First-principles data

Task: estimate the optB88-vdW//r²SCAN+rVV10 result for the reaction Mo(CO)6 → Mo(CO)5* + CO on Si(100)-(2×1), with one Cl on each dimer atom (1.18 nm² cell) (remark: r2SCAN+rVV10 missed its lab check on barriers).
Answer: surface reaction barrier starting from the adsorbed state 1.47 eV and ΔE‡ relative to the separated reactants 1.04 eV

Q: What does HSE06-D3(BJ)//r²SCAN+rVV10 with a ωB97M-V cluster correction give for the etch step (*O)SiF3 + CF4(g) → *OCF3 + SiF4(g) (CF4 breaking the last Si-O back bond; once the site has reacted with 2 HF) on single-silanol-terminated (101) surface of α-cristobalite SiO₂ with a hydroxyl density of 4.9 nm⁻² (1.63 nm² cell) (remark: r2SCAN+rVV10 missed its lab check on barriers)?
A: The E_act (adsorbed reactants → TS) is 3.12 eV, the saddle-point energy relative to the separated-reactant asymptote is 2.94 eV, the reverse barrier from the adsorbed products is 3.04 eV and the overall energy barrier (largest increase from any state to a subsequent one, including desorption) is 3.12 eV.